Calculated properties

According to r2SCAN, Cr<sub>2</sub>Se<sub>3</sub> in P-1, triclinic has a Cr 3d contribution to N(E<sub>F</sub>) in states per eV per Cr atom of 0.15 and a Se 4p contribution to N(E<sub>F</sub>) in states per eV per Se atom of 0.14.

At the r2SCAN level, Ge<sub>2</sub>PdRuSr in I-4m2, tetragonal shows a Sr 4d contribution to N(E<sub>F</sub>) in states per eV per Sr atom of 0.22, a Ru 4d contribution to N(E<sub>F</sub>) in states per eV per Ru atom of 0.51, a Pd 4d contribution to N(E<sub>F</sub>) in states per eV per Pd atom of 0.13, a Ge 4s contribution to N(E<sub>F</sub>) in states per eV per Ge atom of 0.034 and a Ge 4p contribution to N(E<sub>F</sub>) in states per eV per Ge atom of 0.21.

At the r2SCAN level, Pt<sub>3</sub>Ta in Pmmn, orthorhombic shows a Ta 5d contribution to N(E<sub>F</sub>) in states per eV per Ta atom of 0.61 and a Pt 5d contribution to N(E<sub>F</sub>) in states per eV per Pt atom of 0.32.

According to r2SCAN+rVV10, Br<sub>6</sub>Hg<sub>3</sub>U in Pnnm, orthorhombic has a Hg 5d contribution to N(E<sub>F</sub>) in states per eV per Hg atom of 0.006, a U 6d contribution to N(E<sub>F</sub>) in states per eV per U atom of 0.011, a U 5f contribution to N(E<sub>F</sub>) in states per eV per U atom of 0.089 and a Br 4p contribution to N(E<sub>F</sub>) in states per eV per Br atom of 0.011.

According to r2SCAN, AgAu<sub>5</sub>Zn<sub>6</sub> in Cmmm, orthorhombic has an Ag 4d contribution to N(E<sub>F</sub>) in states per eV per Ag atom of 0.032, an Au 5d contribution to N(E<sub>F</sub>) in states per eV per Au atom of 0.052 and a Zn 3d contribution to N(E<sub>F</sub>) in states per eV per Zn atom of 0.005.

According to r2SCAN, Co<sub>4</sub>Fe<sub>3</sub>Ti in Pmmm, orthorhombic has a Ti 3d contribution to N(E<sub>F</sub>) in states per eV per Ti atom of 0.69, a Fe 3d contribution to N(E<sub>F</sub>) in states per eV per Fe atom of 0.33 and a Co 3d contribution to N(E<sub>F</sub>) in states per eV per Co atom of 0.14.

According to r2SCAN+U, Ba<sub>3</sub>Fe<sub>2</sub>O<sub>8</sub>Sc in P2/c, monoclinic has a Ba 5d contribution to N(E<sub>F</sub>) in states per eV per Ba atom of 0.030, a Fe 3d contribution to N(E<sub>F</sub>) in states per eV per Fe atom of 0.46, a Sc 3d contribution to N(E<sub>F</sub>) in states per eV per Sc atom of 0.050 and an O 2p contribution to N(E<sub>F</sub>) in states per eV per O atom of 0.44.

At the r2SCAN level, Ba<sub>3</sub>Si<sub>4</sub>Zn<sub>4</sub> in Immm, orthorhombic shows a Ba 5d contribution to N(E<sub>F</sub>) in states per eV per Ba atom of 0.39, a Zn 3d contribution to N(E<sub>F</sub>) in states per eV per Zn atom of 0.007 and a Si 3p contribution to N(E<sub>F</sub>) in states per eV per Si atom of 0.22.

At the r2SCAN level, Ag<sub>4</sub>AlGa<sub>3</sub>La<sub>2</sub> in P-4m2, tetragonal shows a La 5d contribution to N(E<sub>F</sub>) in states per eV per La atom of 1.13, a La 4f contribution to N(E<sub>F</sub>) in states per eV per La atom of 0.10, an Ag 4d contribution to N(E<sub>F</sub>) in states per eV per Ag atom of 0.095, a Ga 4s contribution to N(E<sub>F</sub>) in states per eV per Ga atom of 0.038, a Ga 4p contribution to N(E<sub>F</sub>) in states per eV per Ga atom of 0.71 and an Al 3p contribution to N(E<sub>F</sub>) in states per eV per Al atom of 0.46.

At the r2SCAN level, CTc<sub>2</sub> in P6<sub>3</sub>/mmc, hexagonal shows a Tc 4d contribution to N(E<sub>F</sub>) in states per eV per Tc atom of 0.43 and a C 2p contribution to N(E<sub>F</sub>) in states per eV per C atom of 0.096.

At the r2SCAN level, LuPd2Si in Pnma shows a Lu 5d contribution to N(E<sub>F</sub>) in states per eV per Lu atom of 0.39, a Lu 4f contribution to N(E<sub>F</sub>) in states per eV per Lu atom of 0.001, a Pd 4d contribution to N(E<sub>F</sub>) in states per eV per Pd atom of 0.14 and a Si 3p contribution to N(E<sub>F</sub>) in states per eV per Si atom of 0.31.

According to r2SCAN, Rh4IrIn5 in P4/mmm has a Rh 4d contribution to N(E<sub>F</sub>) in states per eV per Rh atom of 0.42, an Ir 5d contribution to N(E<sub>F</sub>) in states per eV per Ir atom of 0.33, an In 5s contribution to N(E<sub>F</sub>) in states per eV per In atom of 0.020 and an In 5p contribution to N(E<sub>F</sub>) in states per eV per In atom of 0.15.

At the r2SCAN level, Ag<sub>2</sub>S<sub>4</sub>SbTe in C2/c, monoclinic shows an Ag 4d contribution to N(E<sub>F</sub>) in states per eV per Ag atom of 0.11, a Sb 5s contribution to N(E<sub>F</sub>) in states per eV per Sb atom of 0.11, a Sb 5p contribution to N(E<sub>F</sub>) in states per eV per Sb atom of 0.057, a Te 5s contribution to N(E<sub>F</sub>) in states per eV per Te atom of 0.024, a Te 5p contribution to N(E<sub>F</sub>) in states per eV per Te atom of 0.98 and a S 3p contribution to N(E<sub>F</sub>) in states per eV per S atom of 0.34.

According to r2SCAN, Ge<sub>5</sub>Ir<sub>3</sub>Nd<sub>2</sub> in Ibam, orthorhombic has a Nd 5d contribution to N(E<sub>F</sub>) in states per eV per Nd atom of 0.43, an Ir 5d contribution to N(E<sub>F</sub>) in states per eV per Ir atom of 0.36, a Ge 4s contribution to N(E<sub>F</sub>) in states per eV per Ge atom of 0.030 and a Ge 4p contribution to N(E<sub>F</sub>) in states per eV per Ge atom of 0.23.

At the r2SCAN level, Cu<sub>2</sub>Pd<sub>5</sub>Pt<sub>5</sub> in C2/m, monoclinic shows a Pd 4d contribution to N(E<sub>F</sub>) in states per eV per Pd atom of 1.23, a Pt 5d contribution to N(E<sub>F</sub>) in states per eV per Pt atom of 1.49 and a Cu 3d contribution to N(E<sub>F</sub>) in states per eV per Cu atom of 0.34.

According to r2SCAN+rVV10, CuIn<sub>2</sub>Se<sub>4</sub> in I-4, tetragonal has a Cu 3d contribution to N(E<sub>F</sub>) in states per eV per Cu atom of 1.19, an In 5s contribution to N(E<sub>F</sub>) in states per eV per In atom of 0.013, an In 5p contribution to N(E<sub>F</sub>) in states per eV per In atom of 0.062 and a Se 4p contribution to N(E<sub>F</sub>) in states per eV per Se atom of 0.81.

At the r2SCAN level, CaIrGa in Imma shows a Ca 3d contribution to N(E<sub>F</sub>) in states per eV per Ca atom of 0.23, an Ir 5d contribution to N(E<sub>F</sub>) in states per eV per Ir atom of 0.53, a Ga 4s contribution to N(E<sub>F</sub>) in states per eV per Ga atom of 0.040 and a Ga 4p contribution to N(E<sub>F</sub>) in states per eV per Ga atom of 0.35.

According to r2SCAN, HfSi<sub>2</sub> in Fddd, orthorhombic has a Hf 5d contribution to N(E<sub>F</sub>) in states per eV per Hf atom of 0.51 and a Si 3p contribution to N(E<sub>F</sub>) in states per eV per Si atom of 0.15.

According to r2SCAN+rVV10, InSe<sub>4</sub>Sn<sub>2</sub> in I-42d, tetragonal has an In 5s contribution to N(E<sub>F</sub>) in states per eV per In atom of 0.016, an In 5p contribution to N(E<sub>F</sub>) in states per eV per In atom of 0.023, a Sn 5s contribution to N(E<sub>F</sub>) in states per eV per Sn atom of 0.24, a Sn 5p contribution to N(E<sub>F</sub>) in states per eV per Sn atom of 0.080 and a Se 4p contribution to N(E<sub>F</sub>) in states per eV per Se atom of 0.25.

At the r2SCAN level, Y2Ni5B4 in C2/m shows an Y 4d contribution to N(E<sub>F</sub>) in states per eV per Y atom of 0.41, a Ni 3d contribution to N(E<sub>F</sub>) in states per eV per Ni atom of 0.51 and a B 2p contribution to N(E<sub>F</sub>) in states per eV per B atom of 0.25.

According to r2SCAN, Ca<sub>3</sub>Ga<sub>3</sub>Zn<sub>2</sub> in Cmcm, orthorhombic has a Ca 3d contribution to N(E<sub>F</sub>) in states per eV per Ca atom of 0.46, a Zn 3d contribution to N(E<sub>F</sub>) in states per eV per Zn atom of 0.014, a Ga 4s contribution to N(E<sub>F</sub>) in states per eV per Ga atom of 0.033 and a Ga 4p contribution to N(E<sub>F</sub>) in states per eV per Ga atom of 0.78.

According to r2SCAN, Ag2Zn9Ga in P4/mmm has an Ag 4d contribution to N(E<sub>F</sub>) in states per eV per Ag atom of 0.055, a Zn 3d contribution to N(E<sub>F</sub>) in states per eV per Zn atom of 0.009, a Ga 4s contribution to N(E<sub>F</sub>) in states per eV per Ga atom of 0.084 and a Ga 4p contribution to N(E<sub>F</sub>) in states per eV per Ga atom of 0.31.

At the r2SCAN level, 4H hexagonal perovskite BaO<sub>3</sub>Rh shows a Ba 5d contribution to N(E<sub>F</sub>) in states per eV per Ba atom of 0.085, a Rh 4d contribution to N(E<sub>F</sub>) in states per eV per Rh atom of 1.34 and an O 2p contribution to N(E<sub>F</sub>) in states per eV per O atom of 0.32.

According to r2SCAN, In<sub>3</sub>Ir<sub>2</sub>La<sub>3</sub> in P-62m, hexagonal has a La 5d contribution to N(E<sub>F</sub>) in states per eV per La atom of 0.61, a La 4f contribution to N(E<sub>F</sub>) in states per eV per La atom of 0.11, an Ir 5d contribution to N(E<sub>F</sub>) in states per eV per Ir atom of 0.44, an In 5s contribution to N(E<sub>F</sub>) in states per eV per In atom of 0.051 and an In 5p contribution to N(E<sub>F</sub>) in states per eV per In atom of 0.70.

At the r2SCAN level, NiPt<sub>2</sub>Sn<sub>4</sub> in C2/m, monoclinic shows a Ni 3d contribution to N(E<sub>F</sub>) in states per eV per Ni atom of 0.53, a Pt 5d contribution to N(E<sub>F</sub>) in states per eV per Pt atom of 0.22, a Sn 5s contribution to N(E<sub>F</sub>) in states per eV per Sn atom of 0.069 and a Sn 5p contribution to N(E<sub>F</sub>) in states per eV per Sn atom of 0.40.

According to r2SCAN, Mn2CoRh in Imm2 has a Mn 3d contribution to N(E<sub>F</sub>) in states per eV per Mn atom of 0.27, a Co 3d contribution to N(E<sub>F</sub>) in states per eV per Co atom of 0.59 and a Rh 4d contribution to N(E<sub>F</sub>) in states per eV per Rh atom of 0.65.

According to r2SCAN+rVV10, Bi<sub>2</sub>Pt<sub>2</sub>Sn in P2<sub>1</sub>/m, monoclinic has a Pt 5d contribution to N(E<sub>F</sub>) in states per eV per Pt atom of 0.20, a Sn 5s contribution to N(E<sub>F</sub>) in states per eV per Sn atom of 0.080, a Sn 5p contribution to N(E<sub>F</sub>) in states per eV per Sn atom of 0.37, a Bi 6s contribution to N(E<sub>F</sub>) in states per eV per Bi atom of 0.030 and a Bi 6p contribution to N(E<sub>F</sub>) in states per eV per Bi atom of 0.42.

According to r2SCAN+rVV10, AsBa<sub>2</sub>Rh in Amm2, orthorhombic has a Ba 5d contribution to N(E<sub>F</sub>) in states per eV per Ba atom of 0.15, a Rh 4d contribution to N(E<sub>F</sub>) in states per eV per Rh atom of 0.18, an As 4s contribution to N(E<sub>F</sub>) in states per eV per As atom of 0.001 and an As 4p contribution to N(E<sub>F</sub>) in states per eV per As atom of 0.11.

According to r2SCAN, BaCo<sub>2</sub>Ga<sub>2</sub> in Fddd, orthorhombic has a Ba 5d contribution to N(E<sub>F</sub>) in states per eV per Ba atom of 0.13, a Co 3d contribution to N(E<sub>F</sub>) in states per eV per Co atom of 0.28, a Ga 4s contribution to N(E<sub>F</sub>) in states per eV per Ga atom of 0.008 and a Ga 4p contribution to N(E<sub>F</sub>) in states per eV per Ga atom of 0.11.

According to r2SCAN, CuSe<sub>2</sub>Y<sub>3</sub> in C2/m, monoclinic has an Y 4d contribution to N(E<sub>F</sub>) in states per eV per Y atom of 0.94, a Cu 3d contribution to N(E<sub>F</sub>) in states per eV per Cu atom of 0.073 and a Se 4p contribution to N(E<sub>F</sub>) in states per eV per Se atom of 0.072.

According to r2SCAN, Al<sub>5</sub>LaPd<sub>2</sub> in Immm, orthorhombic has a La 5d contribution to N(E<sub>F</sub>) in states per eV per La atom of 0.48, a La 4f contribution to N(E<sub>F</sub>) in states per eV per La atom of 0.091, a Pd 4d contribution to N(E<sub>F</sub>) in states per eV per Pd atom of 0.14 and an Al 3p contribution to N(E<sub>F</sub>) in states per eV per Al atom of 0.24.

At the r2SCAN level, Ni<sub>2</sub>PdSn<sub>4</sub> in R-3m, rhombohedral shows a Ni 3d contribution to N(E<sub>F</sub>) in states per eV per Ni atom of 0.31, a Pd 4d contribution to N(E<sub>F</sub>) in states per eV per Pd atom of 0.18, a Sn 5s contribution to N(E<sub>F</sub>) in states per eV per Sn atom of 0.045 and a Sn 5p contribution to N(E<sub>F</sub>) in states per eV per Sn atom of 0.27.